Relaxed structures from a DFT study of the reaction Si-C + CH3OH → Si-OCH3 + H-C of one molecule with one Si-C bond in amorphous SiOCN with 11% H (modelled as Si40O40N18C10H14)

They can include metastable forms, forms that only their symmetry keeps from distorting, and reference structures, such as a clean host or a free molecule. Many lattices were held, and may come from another functional. Learned potentials proposed many of the starting structures, and made any amorphous part.

A cell of the film with the gas or its products, at a minimum along the reaction's path (11 C, 18 H, 18 N, 41 O and 40 Si atoms), relaxed in r2SCAN+rVV10:
128
Lattice="11.2097 -0.1051 0.1623 -0.1026 11.5566 -0.0833 0.1609 -0.0828 11.475" pbc="T T T"
C 6.153 0.492 0.12
Si 4.448 4.364 0.134
Si 5.164 7.066 0.132
O 10.295 9.051 0.399
Si 0.548 9.848 0.396
O 11.1 1.195 0.489
Si 3.446 9.254 0.466
Si 8.243 7.214 0.551
N 1.827 8.719 0.582
C 6.711 6.178 0.699
Si 7.864 0.217 0.82
Si 4.435 0.507 0.86
H 10.974 3.771 1.145
O 4.481 8.166 1.099
O 8.626 1.626 1.208
O 3.819 10.603 1.303
H 1.641 8.12 1.387
Si 10.182 1.679 1.716
N 4.867 4.308 1.86
O 0.497 10.459 1.937
H 1.66 1.314 2.021
N 10.854 3.225 1.995
O 8.873 7.246 2.014
O 4.467 1.614 2.061
O 7.756 10.874 2.107
Si 6.177 5.365 2.255
O 2.62 3.06 2.566
N 7.681 4.675 2.789
C 2.004 1.784 2.938
Si 4.463 3.038 3.033
Si 8.751 6.015 3.048
N 10.365 0.723 3.127
H 2.234 3.787 3.116
O 10.213 5.413 3.239
H 2.729 1.141 3.433
Si 11.019 4.043 3.442
O 5.811 6.465 3.438
Si 10.831 10.713 3.415
O 6.852 8.907 3.516
H 1.192 1.983 3.622
Si 7.882 10.155 3.55
O 5.964 2.86 3.734
H 0.727 7.892 3.732
N 9.533 9.617 3.82
O 8.334 2.063 3.89
Si 7.44 3.412 3.943
O 1.135 4.894 3.883
Si 6.674 7.525 4.344
Si 9.774 1.605 4.444
O 10.651 2.965 4.604
C 8.413 6.898 4.558
C 0.29 7.678 4.718
O 0.542 10.972 4.651
Si 9.694 8.223 4.885
O 7.415 11.04 4.865
C 3.714 3.354 4.973
H 2.856 2.669 5.109
Si 0.611 5.881 5.183
H 0.839 8.324 5.422
N 7.887 4.071 5.457
H 4.503 2.865 5.569
Si 8.705 5.567 5.74
O 5.903 7.858 5.723
N 9.774 0.626 5.835
N 10.371 5.254 6.13
O 4.067 6.1 6.056
Si 3.229 4.708 6.246
O 1.742 5.434 6.245
Si 11.279 -0.088 6.326
Si 8.181 0.194 6.262
O 9.23 8.68 6.393
O 7.392 1.588 6.6
O 0.829 1.308 6.78
Si 4.884 7.262 6.827
Si 7.769 3.155 6.901
O 7.976 6.134 7.04
O 0.066 10.456 7.266
O 8.239 10.805 7.485
O 4.198 8.527 7.568
H 3.336 11.384 7.589
Si 10.511 4.49 7.666
H 1.632 7.708 7.736
N 9.197 3.395 7.849
O 3.322 4.003 7.756
Si 8.653 9.246 7.792
O 0.565 3.66 7.907
N 6.567 3.9 7.886
O 5.551 6.403 8.007
Si 6.911 5.571 8.104
Si 0.626 2.069 8.226
O 7.22 8.713 8.391
N 3.171 10.914 8.471
C 1.678 8.352 8.621
Si 3.305 9.236 8.741
Si 0.319 9.592 8.688
O 10.571 5.715 8.767
N 2.077 1.757 9.047
O 4.763 2.153 8.971
Si 3.315 2.969 9.039
C 9.837 8.697 9.141
Si 6.168 2.904 9.227
N 10.428 1.545 9.398
O 7.52 1.947 9.372
Si 9.029 2.623 9.409
C 7.779 6.186 9.546
Si 9.568 6.731 9.526
H 1.527 7.704 9.497
Si 2.507 0.254 9.817
Si 7.064 7.864 9.76
O 5.542 7.76 10.206
C 0.785 10.791 10.175
O 3.731 9.398 10.331
Si 10.683 0.354 10.646
N 6.032 3.893 10.624
H 6.168 11.414 10.56
N 8.845 3.786 10.705
C 3.115 3.589 10.8
H 2.398 4.418 10.843
Si 7.443 4.879 10.838
Si 9.306 9.411 10.786
H 9.695 4.316 10.902
N 9.08 11.096 10.984
O 3.451 0.663 11.123
O 9.72 6.516 11.171
N 7.897 8.535 11.172
H 6.429 1.459 11.292
H 2.657 2.736 11.296
O 4.223 5.852 11.348

A cell of the film with the gas or its products, at a minimum along the reaction's path (11 C, 18 H, 18 N, 41 O and 40 Si atoms), relaxed in r2SCAN+rVV10:
128
Lattice="11.2097 -0.1051 0.1623 -0.1026 11.5566 -0.0833 0.1609 -0.0828 11.475" pbc="T T T"
H 2.563 2.734 0.125
Si 4.409 4.425 0.078
Si 5.15 7.099 0.079
O 10.333 8.982 0.292
Si 0.549 9.846 0.305
O 11.147 1.234 0.383
Si 3.44 9.286 0.357
Si 4.557 0.391 0.46
Si 8.262 7.189 0.487
N 1.838 8.731 0.465
C 6.702 6.199 0.629
Si 7.921 0.211 0.73
H 0.17 3.784 1.032
O 4.487 8.229 1.024
O 8.705 1.62 1.128
O 3.792 10.667 1.144
H 1.655 8.081 1.229
O 4.799 1.613 1.487
Si 10.287 1.698 1.661
N 4.926 4.302 1.732
O 8.936 7.156 1.93
O 0.459 10.431 1.851
N 11.112 3.164 2.03
O 7.702 10.936 2.06
Si 6.183 5.38 2.172
Si 4.682 2.827 2.543
H 2.181 0.959 2.697
N 7.637 4.633 2.725
Si 8.772 5.938 2.98
N 10.392 0.726 3.065
O 3.181 2.73 3.126
O 10.201 5.283 3.193
O 5.745 6.467 3.329
Si 10.803 10.698 3.336
O 6.794 8.924 3.442
Si 11.167 4.016 3.496
Si 7.827 10.177 3.483
C 2.596 1.498 3.555
O 5.862 2.795 3.676
H 0.604 7.83 3.666
N 9.47 9.626 3.727
O 8.329 2.068 3.832
Si 7.374 3.373 3.879
H 3.323 0.852 4.062
O 1.119 4.98 4.089
Si 6.607 7.522 4.24
H 1.797 1.742 4.257
Si 9.782 1.603 4.38
C 8.342 6.883 4.441
O 10.684 2.928 4.606
O 0.498 10.919 4.583
H 3.434 4.127 4.739
C 0.174 7.72 4.672
Si 9.6 8.232 4.796
O 7.364 11.041 4.813
Si 0.449 5.974 5.257
H 0.733 8.417 5.313
N 7.741 4.063 5.387
O 5.782 7.795 5.604
Si 8.555 5.569 5.652
N 9.743 0.609 5.765
C 3.495 3.831 5.781
H 2.935 2.898 5.903
H 4.54 3.636 6.047
N 10.184 5.257 6.061
Si 8.148 0.196 6.202
Si 11.237 -0.138 6.253
O 9.105 8.684 6.293
O 3.56 6.57 6.415
O 7.33 1.578 6.534
O 1.346 5.711 6.583
O 0.809 1.205 6.776
Si 7.656 3.155 6.837
Si 2.859 5.147 6.854
O 7.812 6.183 6.916
Si 4.823 7.453 6.854
O 11.19 10.276 7.328
O 8.217 10.821 7.438
H 1.729 7.879 7.514
Si 10.396 4.477 7.567
O 4.417 8.83 7.587
H 3.632 -0.032 7.653
O 0.441 3.598 7.687
Si 8.635 9.255 7.724
N 9.068 3.401 7.796
N 6.447 3.933 7.79
O 5.463 6.446 7.932
Si 6.814 5.599 8.019
Si 0.514 2.058 8.146
O 7.212 8.73 8.349
N 3.024 11.021 8.289
O 2.967 4.528 8.39
C 1.748 8.414 8.469
Si 3.319 9.38 8.649
Si 0.32 9.574 8.594
O 10.515 5.651 8.71
O 4.539 2.37 8.903
N 1.927 1.879 9.071
Si 6.016 2.983 9.143
C 9.84 8.66 9.051
N 10.315 1.542 9.325
O 7.35 1.988 9.301
Si 8.9 2.613 9.345
Si 3.095 3.134 9.26
H 1.641 7.657 9.26
C 7.734 6.181 9.447
Si 9.534 6.697 9.44
Si 2.43 0.325 9.674
Si 7.061 7.866 9.704
C 0.774 10.804 10.074
O 5.538 7.783 10.153
O 3.753 9.484 10.232
H 6.582 0.263 10.292
N 5.938 3.975 10.523
Si 10.682 0.37 10.572
N 8.739 3.758 10.653
Si 9.339 9.375 10.704
Si 7.388 4.898 10.752
O 3.523 0.673 10.86
H 9.61 4.215 10.924
N 9.146 11.057 10.946
C 3.024 3.545 11.057
O 9.693 6.466 11.076
N 7.926 8.514 11.11
H 2.271 4.33 11.204
H 6.358 10.373 11.154
C 6.431 -0.083 11.318
O 4.17 5.908 11.324

A cell of the film after the reaction (11 C, 18 H, 18 N, 41 O and 40 Si atoms), relaxed in r2SCAN+rVV10:
128
Lattice="11.2097 -0.1051 0.1623 -0.1026 11.5566 -0.0833 0.1609 -0.0828 11.475" pbc="T T T"
H 2.551 2.809 0.138
Si 4.398 4.499 0.096
Si 5.141 7.173 0.095
O 10.323 9.058 0.307
Si 0.54 9.921 0.319
O 11.135 1.309 0.396
Si 3.431 9.362 0.37
Si 4.546 0.468 0.476
Si 8.254 7.262 0.502
N 1.83 8.806 0.475
C 6.692 6.273 0.644
Si 7.911 0.285 0.745
H 0.157 3.859 1.046
O 4.479 8.306 1.038
O 8.696 1.694 1.145
H 1.648 8.152 1.237
O 3.781 10.743 1.159
O 4.781 1.69 1.503
Si 10.279 1.771 1.676
N 4.915 4.375 1.75
O 8.93 7.226 1.943
O 0.451 10.503 1.867
N 11.106 3.236 2.045
O 7.694 11.009 2.073
Si 6.173 5.453 2.188
Si 4.672 2.9 2.563
H 2.18 1.028 2.729
N 7.627 4.707 2.739
Si 8.762 6.011 2.994
N 10.386 0.798 3.08
O 3.177 2.801 3.159
O 10.189 5.351 3.21
O 5.734 6.541 3.343
Si 10.794 10.77 3.35
Si 11.161 4.088 3.512
O 6.784 8.998 3.457
Si 7.818 10.251 3.497
C 2.594 1.568 3.587
O 5.858 2.864 3.69
H 0.592 7.904 3.679
N 9.461 9.699 3.741
O 8.327 2.145 3.846
Si 7.368 3.446 3.893
H 3.322 0.923 4.095
O 1.112 5.056 4.101
H 1.793 1.811 4.288
Si 6.597 7.596 4.255
Si 9.778 1.677 4.396
C 8.332 6.957 4.454
O 10.684 2.998 4.622
O 0.489 10.99 4.599
H 3.484 4.286 4.748
C 0.163 7.794 4.685
Si 9.589 8.305 4.811
O 7.357 11.116 4.827
Si 0.438 6.047 5.269
H 0.723 8.49 5.325
N 7.729 4.138 5.401
O 5.77 7.869 5.617
Si 8.545 5.643 5.665
N 9.735 0.683 5.78
C 3.514 3.949 5.78
H 2.945 3.016 5.852
H 4.55 3.74 6.069
N 10.173 5.33 6.073
Si 8.14 0.27 6.216
Si 11.228 -0.066 6.268
O 9.095 8.758 6.307
O 3.534 6.673 6.449
O 7.322 1.652 6.547
O 1.333 5.783 6.596
O 0.802 1.276 6.791
Si 7.645 3.23 6.851
Si 2.85 5.236 6.871
O 7.804 6.258 6.931
Si 4.815 7.538 6.873
O 11.18 10.349 7.343
H 1.725 7.961 7.525
O 8.209 10.894 7.451
Si 10.385 4.55 7.579
O 4.42 8.918 7.606
H 3.62 0.05 7.668
O 0.43 3.67 7.698
Si 8.627 9.329 7.739
N 9.057 3.475 7.809
N 6.437 4.009 7.804
O 5.453 6.52 7.942
Si 6.804 5.674 8.032
Si 0.503 2.132 8.159
N 3.014 11.101 8.304
O 2.952 4.604 8.401
O 7.204 8.804 8.365
C 1.744 8.492 8.482
Si 0.312 9.648 8.61
O 10.505 5.724 8.722
Si 3.314 9.461 8.663
O 4.526 2.448 8.916
N 1.914 1.956 9.087
C 9.831 8.733 9.066
Si 6.004 3.059 9.157
N 10.303 1.616 9.337
O 7.338 2.063 9.313
Si 3.082 3.211 9.274
H 1.64 7.732 9.27
Si 8.888 2.687 9.357
C 7.724 6.255 9.461
Si 9.524 6.77 9.453
Si 2.419 0.402 9.689
Si 7.052 7.94 9.719
C 0.763 10.879 10.089
O 5.528 7.853 10.166
O 3.747 9.563 10.246
H 6.572 0.35 10.311
N 5.926 4.05 10.538
Si 10.671 0.444 10.585
N 8.727 3.831 10.667
Si 9.329 9.449 10.719
Si 7.377 4.971 10.766
O 3.513 0.75 10.875
H 9.599 4.288 10.937
N 9.135 11.131 10.96
C 3.012 3.621 11.071
O 9.684 6.539 11.089
N 7.916 8.587 11.125
H 2.26 4.407 11.22
H 6.347 10.453 11.162
C 6.42 -0.004 11.335
O 4.159 5.983 11.345

A cell of the film with the gas or its products, at a minimum along the reaction's path (11 C, 18 H, 18 N, 41 O and 40 Si atoms), relaxed in r2SCAN+rVV10:
128
Lattice="11.6475 0.0188 0.1176 0.0186 11.5256 -0.0268 0.1177 -0.0266 11.4698" pbc="T T T"
O 2.431 11.43 0.1
O 0.195 4.19 0.423
H 6.273 3.162 0.46
Si 7.477 5.103 0.508
N 4.14 5.844 0.466
Si 5.288 7.144 0.698
C 9.353 5.177 0.816
O 11.644 6.984 0.806
Si 8.099 7.871 0.844
O 7.492 9.365 0.814
O 0.136 0.839 0.979
Si 10.384 3.64 1.021
Si 8.149 10.852 1.04
N 6.898 6.633 1.104
H 3.746 8.947 1.095
N 6.636 3.737 1.23
Si 11.276 10.856 1.363
C 4.467 8.435 1.74
Si 3.458 5.188 1.919
O 1.846 5.332 1.887
N 9.677 10.552 1.921
H 5.184 9.201 2.043
Si 0.762 6.556 2.109
O 7.229 0.122 2.153
O 4.05 3.705 2.226
N 9.105 7.727 2.208
O 0.729 10.317 2.283
Si 9.436 6.059 2.471
Si 5.629 3.403 2.616
H 11.321 2.264 2.816
C 10.614 3.1 2.83
N 1.737 7.827 2.883
Si 9.561 9.178 2.993
O 3.903 6.144 3.149
Si 3.495 7.731 3.136
O 5.686 1.871 3.168
H 9.661 2.688 3.197
C 11.02 6.062 3.345
O 8.338 5.235 3.353
Si 0.887 9.224 3.448
Si 6.421 0.447 3.528
O 5.396 10.713 3.747
O 5.976 4.414 3.848
N 10.924 8.844 3.986
O 8.312 9.378 4.021
Si 11.144 4.405 4.122
H 1.86 4.076 4.409
Si 7.089 5.448 4.362
O 6.744 7.051 4.378
O 1.637 9.992 4.65
Si 10.725 7.297 4.725
N 3.943 8.383 4.653
H 8.499 0.365 4.786
H 0.371 1.332 4.92
N 0.997 4.353 4.87
H 10.268 1.699 5.021
Si 7.767 8.194 5.014
Si 4.995 9.735 5.002
C 7.47 0.608 5.084
H 7.475 1.661 5.407
O 10.115 4.536 5.412
N 9.168 7.178 5.518
C 11.083 1.241 5.59
H 10.883 0.169 5.718
O 0.239 6.96 5.681
O 7.57 5.048 5.88
O 2.691 6.161 5.93
Si 1.16 5.642 6.002
C 6.624 9.29 6.022
Si 3.414 7.587 6.138
Si 2.302 10.194 6.094
N 3.978 10.624 6.081
Si 9.103 5.516 6.23
Si 7.112 11.095 6.58
O 11.243 1.906 6.84
O 4.805 7.256 6.869
O 1.447 11.365 6.855
N 2.403 8.699 7.016
H 10.398 1.829 7.311
O 5.821 0.267 7.431
Si 6 8.227 7.383
H 3.64 2.078 7.473
O 0.715 5.261 7.507
Si 4.587 10.781 7.696
O 8.25 11.156 7.739
N 9.585 5.279 7.861
H 2.264 3.092 7.956
C 2.85 2.203 8.227
O 6.923 7.121 8.2
Si 1.821 0.631 8.29
N 5.35 9.384 8.436
H 8.962 5.742 8.529
Si 11.119 5.028 8.633
Si 2.359 9.176 8.673
C 3.131 10.913 8.832
O 9.554 1.506 8.994
O 0.801 9.294 9.073
O 4.728 5.83 9.169
Si 8.905 11.515 9.177
O 10.035 10.357 9.279
N 11.606 3.551 9.434
Si 6.242 6.397 9.512
C 0.481 0.641 9.656
H 7.318 4.345 9.697
O 3.238 8.291 9.741
Si 10.823 2.073 9.862
O 11.097 6.095 9.88
Si 4.8 8.841 9.943
Si 11.521 10.435 9.887
Si 3.545 2.393 9.959
O 2.262 5.025 10.169
O 4.473 3.646 10.321
N 7.212 5.189 10.261
O 4.504 1.161 10.44
Si 3.888 5.162 10.389
Si 3.769 11.256 10.511
Si 1.174 3.868 10.564
N 5.812 7.675 10.581
H 6.957 11.303 10.692
C 7.977 0.13 10.851
H 7.891 1.209 11.036
N 2.123 2.486 10.979
O 4.806 10.118 10.967
O 9.281 7.588 11.074
Si 1.364 0.975 11.258
Si 10.477 6.461 11.33
O 10.16 2.419 11.369
O 11.495 10.014 11.447

A cell of the film with the gas or its products, at a minimum along the reaction's path (11 C, 18 H, 18 N, 41 O and 40 Si atoms), relaxed in r2SCAN+rVV10:
128
Lattice="11.6475 0.0188 0.1176 0.0186 11.5256 -0.0268 0.1177 -0.0266 11.4698" pbc="T T T"
O 2.429 11.434 0.091
O 0.2 4.195 0.41
H 6.293 3.157 0.467
Si 7.488 5.105 0.513
N 4.143 5.848 0.47
Si 5.295 7.146 0.7
C 9.363 5.178 0.826
O 11.652 6.99 0.818
O 7.492 9.363 0.819
Si 8.105 7.872 0.855
O 0.139 0.849 0.97
Si 10.396 3.636 1.031
Si 8.155 10.851 1.038
N 6.904 6.634 1.108
H 3.748 8.943 1.093
N 6.646 3.74 1.234
Si 11.282 10.868 1.366
C 4.472 8.438 1.74
Si 3.464 5.19 1.925
O 1.851 5.334 1.896
N 9.683 10.545 1.907
H 5.186 9.209 2.038
Si 0.768 6.558 2.12
O 7.237 0.123 2.151
O 4.06 3.709 2.23
N 9.11 7.728 2.22
O 0.741 10.321 2.278
Si 9.444 6.06 2.48
Si 5.639 3.406 2.62
C 10.636 3.098 2.841
H 11.362 2.279 2.852
N 1.744 7.834 2.894
Si 9.568 9.189 2.996
Si 3.501 7.737 3.137
O 5.698 1.874 3.17
H 9.708 2.644 3.224
O 3.91 6.15 3.153
O 8.348 5.237 3.365
C 11.029 6.063 3.356
Si 0.89 9.232 3.445
Si 6.438 0.45 3.529
O 5.405 10.72 3.747
O 5.983 4.419 3.852
N 10.932 8.847 3.984
O 8.318 9.389 4.022
Si 11.146 4.401 4.131
H 1.855 4.049 4.445
Si 7.096 5.453 4.366
O 6.749 7.056 4.378
Si 10.73 7.305 4.726
N 3.941 8.397 4.653
O 1.623 10.027 4.655
H 8.524 0.4 4.789
O 11.13 0.819 4.843
H 0.241 0.227 4.908
N 0.994 4.348 4.896
Si 7.773 8.202 5.01
Si 5.006 9.742 5
C 7.486 0.613 5.084
H 7.461 1.664 5.413
O 10.126 4.551 5.432
N 9.172 7.19 5.52
O 0.245 6.974 5.684
H 9.823 1.97 5.911
O 7.574 5.06 5.888
O 2.694 6.172 5.932
Si 1.161 5.655 6.006
C 6.627 9.293 6.02
C 10.716 1.37 6.093
Si 3.418 7.598 6.135
Si 2.315 10.208 6.096
N 3.988 10.632 6.082
Si 9.106 5.533 6.238
H 11.484 2.032 6.52
Si 7.126 11.098 6.577
H 10.473 0.58 6.808
O 1.458 11.41 6.838
O 4.804 7.265 6.871
N 2.403 8.712 7.013
O 5.83 0.274 7.424
Si 6.008 8.229 7.381
H 3.673 2.076 7.481
O 0.716 5.28 7.514
Si 4.605 10.782 7.695
O 8.238 11.127 7.757
N 9.588 5.308 7.87
H 2.301 3.097 7.962
C 2.879 2.203 8.23
O 6.927 7.121 8.199
Si 1.86 0.625 8.306
N 5.36 9.386 8.438
H 8.966 5.772 8.537
Si 11.12 5.049 8.64
Si 2.365 9.175 8.673
C 3.147 10.907 8.831
O 9.556 1.502 8.991
O 0.808 9.302 9.067
Si 8.891 -0.005 9.204
O 4.737 5.827 9.171
O 10.042 10.36 9.282
N 11.614 3.553 9.409
Si 6.251 6.396 9.514
C 0.489 0.651 9.636
H 7.345 4.352 9.697
O 3.246 8.288 9.734
Si 10.815 2.08 9.844
O 11.109 6.101 9.895
Si 4.808 8.839 9.942
Si 11.527 10.442 9.884
Si 3.56 2.395 9.97
O 2.272 5.024 10.162
O 4.485 3.648 10.333
N 7.225 5.193 10.264
O 4.512 1.159 10.447
Si 3.896 5.163 10.393
Si 3.775 11.255 10.516
Si 1.178 3.87 10.553
N 5.817 7.673 10.582
H 6.961 11.306 10.693
C 7.981 0.129 10.852
H 7.899 1.208 11.04
N 2.128 2.49 10.972
O 4.806 10.114 10.969
O 9.29 7.591 11.085
Si 1.364 0.982 11.249
Si 10.484 6.464 11.345
O 10.171 2.43 11.36
O 11.517 10.03 11.445

A cell of the film after the reaction (11 C, 18 H, 18 N, 41 O and 40 Si atoms), relaxed in r2SCAN+rVV10:
128
Lattice="11.6475 0.0188 0.1176 0.0186 11.5256 -0.0268 0.1177 -0.0266 11.4698" pbc="T T T"
H 6.249 3.135 0.439
O 0.158 3.94 0.439
N 4.022 5.858 0.446
Si 7.418 5.089 0.479
Si 5.194 7.144 0.64
C 9.311 5.167 0.809
O 11.613 6.9 0.794
Si 8.032 7.844 0.857
O 7.41 9.33 0.853
O 0.104 0.791 0.958
N 6.811 6.626 1.046
H 3.657 8.933 1.046
Si 8.103 10.816 0.982
Si 10.287 3.596 1.078
N 6.597 3.718 1.209
Si 11.246 10.787 1.253
C 4.395 8.431 1.682
N 9.652 10.494 1.833
Si 3.407 5.131 1.891
O 1.788 5.213 1.884
H 5.107 9.201 1.981
O 7.264 0.171 2.085
Si 0.729 6.459 2.09
O 0.718 10.175 2.099
O 4.017 3.655 2.188
N 9.05 7.688 2.214
Si 9.399 6.029 2.464
Si 5.594 3.362 2.588
H 11.273 2.23 2.835
N 1.716 7.722 2.826
C 10.549 3.053 2.892
Si 9.555 9.154 2.947
O 5.65 1.825 3.137
O 3.877 6.09 3.108
Si 3.469 7.676 3.075
H 9.618 2.62 3.289
O 8.303 5.186 3.331
C 10.985 6.014 3.338
Si 0.889 9.148 3.305
Si 6.437 0.414 3.457
O 5.506 10.593 3.619
O 5.934 4.378 3.822
N 10.936 8.813 3.926
O 8.333 9.374 4
Si 11.096 4.372 4.146
Si 7.045 5.424 4.321
O 6.74 7.036 4.307
H 1.812 4.068 4.432
O 1.766 9.962 4.37
N 3.965 8.312 4.582
H 8.522 0.385 4.71
Si 10.72 7.277 4.695
N 0.949 4.33 4.9
Si 5.112 9.617 4.882
C 7.482 0.585 5.006
Si 7.786 8.158 4.959
H 7.448 1.627 5.36
O 10.068 4.511 5.438
N 9.158 7.155 5.472
H 0.104 1.749 5.604
O 0.199 6.939 5.684
Si 2.478 10.204 5.775
O 7.512 5.058 5.85
N 4.149 10.561 5.918
Si 1.095 5.615 6.04
O 2.625 6.154 5.985
C 6.66 9.22 5.973
Si 3.37 7.584 6.081
Si 9.046 5.518 6.21
O 1.814 0.069 6.312
Si 7.14 11.053 6.481
C 11.503 1.804 6.784
O 4.745 7.251 6.841
N 2.364 8.803 6.822
H 10.795 2.614 6.966
H 11.04 0.851 7.066
Si 5.97 8.196 7.333
O 5.876 0.243 7.36
O 1.033 2.055 7.433
Si 2.325 1.036 7.545
O 0.594 5.21 7.525
H 3.265 3.337 7.592
Si 4.63 10.766 7.563
O 8.27 11.114 7.626
H 4.595 2.155 7.706
N 9.472 5.326 7.853
C 3.559 2.364 8.001
O 6.837 7.07 8.178
Si 2.241 9.374 8.442
N 5.309 9.374 8.359
H 8.844 5.821 8.49
Si 10.98 5.039 8.649
C 3.085 11.098 8.564
H 0.473 0.972 8.839
O 0.682 9.538 8.81
O 9.253 1.538 9.038
O 4.61 5.755 9.142
Si 8.745 11.487 9.133
O 9.829 10.277 9.279
N 11.313 3.563 9.504
Si 6.121 6.355 9.477
O 3.064 8.437 9.524
H 7.281 4.35 9.659
Si 4.652 8.829 9.825
Si 11.323 10.445 9.827
C 11.683 0.705 9.912
Si 3.605 2.4 9.879
O 11.025 6.142 9.861
Si 10.459 2.111 9.976
O 2.141 4.964 10.148
N 7.129 5.179 10.236
Si 3.659 11.288 10.325
O 4.474 1.143 10.442
Si 3.766 5.136 10.394
O 4.407 3.648 10.476
Si 1.043 3.78 10.482
N 5.636 7.653 10.503
N 2.044 2.389 10.665
H 6.831 11.029 10.66
C 7.786 0.01 10.783
O 4.633 10.111 10.825
H 7.546 1.065 10.964
Si 1.223 0.955 11.13
O 9.223 7.586 11.091
Si 10.415 6.454 11.326
O 11.45 9.915 11.345
O 2.385 11.34 11.319
O 9.847 2.414 11.491

A cell of the film with the gas or its products, at a minimum along the reaction's path (11 C, 18 H, 18 N, 41 O and 40 Si atoms), relaxed in r2SCAN+rVV10:
128
Lattice="11.2097 -0.1051 0.1623 -0.1026 11.5566 -0.0833 0.1609 -0.0828 11.475" pbc="T T T"
O 3.968 5.802 0.068
Si 4.363 4.223 0.234
H 6.196 1.677 0.255
Si 5.086 6.932 0.268
C 6.089 0.596 0.442
O 10.21 8.924 0.537
Si 0.478 9.7 0.525
O 11.145 1.025 0.59
Si 3.384 9.134 0.568
Si 8.163 7.075 0.686
N 1.771 8.581 0.701
C 6.629 6.033 0.825
Si 7.859 0.195 1.031
Si 4.278 0.445 1.024
H 0.25 3.59 1.122
O 4.431 8.063 1.217
O 8.745 1.544 1.393
O 3.762 10.492 1.4
H 1.605 8 1.524
Si 10.333 1.548 1.866
N 4.785 4.12 1.978
N 11.183 3.013 2.142
O 8.798 7.066 2.147
O 0.448 10.283 2.076
O 4.002 1.567 2.234
O 7.718 10.804 2.284
Si 6.088 5.219 2.374
N 7.559 4.506 2.929
Si 4.432 2.885 3.183
Si 8.689 5.816 3.165
N 10.43 0.603 3.284
O 10.1 5.112 3.272
O 5.733 6.342 3.536
Si 11.123 3.906 3.561
Si 10.819 10.571 3.566
O 6.816 8.777 3.653
Si 7.846 10.03 3.699
O 5.888 2.65 3.913
H 4.886 11.046 3.926
O 8.339 1.937 4.03
O 1.088 4.93 4.02
H 0.708 7.826 3.968
N 9.489 9.49 3.96
Si 7.384 3.243 4.089
H 3.788 9.668 4.206
H 3.142 11.324 4.189
Si 6.62 7.377 4.453
C 3.998 10.711 4.476
Si 9.8 1.496 4.577
H 2.313 2.866 4.608
O 10.698 2.842 4.723
C 8.364 6.735 4.669
C 3.353 3.159 4.815
O 0.509 10.792 4.812
C 0.218 7.586 4.922
Si 9.622 8.09 5.022
O 7.359 10.898 5.017
H 3.754 2.297 5.383
Si 0.548 5.791 5.351
N 7.827 3.924 5.592
H 0.708 8.235 5.666
O 5.803 7.701 5.819
Si 8.645 5.423 5.873
O 4.176 10.87 5.885
N 9.739 0.492 5.955
O 4.056 5.836 6.093
H 4.854 10.242 6.173
Si 3.13 4.493 6.262
N 10.308 5.126 6.278
Si 8.147 0.071 6.392
O 1.689 5.301 6.397
Si 11.135 11.32 6.38
O 9.11 8.536 6.521
O 7.352 1.455 6.733
O 0.76 1.173 6.916
Si 4.783 7.048 6.904
Si 7.716 3.016 7.04
O 7.884 5.998 7.153
O 4.062 8.3 7.647
O 11.2 10.203 7.567
O 8.185 10.684 7.62
H 3.234 11.147 7.648
O 3.282 3.717 7.726
Si 10.45 4.359 7.813
H 1.517 7.508 7.901
Si 8.567 9.119 7.927
N 9.139 3.261 7.994
N 6.51 3.753 8.02
O 0.506 3.528 8.061
O 5.454 6.229 8.109
Si 6.833 5.428 8.224
Si 0.558 1.929 8.36
O 7.126 8.597 8.527
N 3.084 10.731 8.567
C 1.576 8.178 8.765
Si 3.21 9.056 8.842
Si 0.236 9.44 8.824
O 10.502 5.591 8.906
O 4.717 1.983 9.093
Si 3.264 2.78 9.092
N 2.014 1.59 9.156
C 9.742 8.573 9.283
Si 6.107 2.754 9.355
N 10.365 1.413 9.544
O 7.459 1.804 9.521
Si 8.966 2.489 9.556
C 7.7 6.057 9.662
Si 9.488 6.602 9.658
H 1.429 7.557 9.662
Si 2.44 0.083 9.912
Si 6.982 7.733 9.889
O 5.457 7.582 10.319
C 0.712 10.628 10.294
O 3.666 9.24 10.43
N 5.95 3.773 10.732
Si 10.627 0.212 10.781
C 3.045 3.471 10.841
N 8.759 3.651 10.849
H 2.345 4.318 10.848
H 6.218 0.082 10.902
Si 9.209 9.298 10.938
Si 7.366 4.752 10.955
H 9.611 4.132 11.137
O 3.392 0.53 11.211
N 9.003 10.994 11.157
H 2.549 2.633 11.332
O 9.633 6.387 11.299
N 7.805 8.402 11.314
